At the PBEsol on r²SCAN+rVV10 geometries level, a short-circuited Ir(111)/Hf0.5Zr0.5O2(111)/Ir(111) capacitor with the film in the ferroelectric Pca2_1 phase (6 cation planes thick, ordered alloy, fcc Ir strained to fit the film, abrupt single-domain model, polarization counted from cubic fluorite, with 1/2 O removed for each outermost cation at its top interface, polarized away from the top interface) (remark: not checked against measurements) shows an E_⊥ in the film (normal to the film plane, negative if opposing P) of 1.7 MV/cm.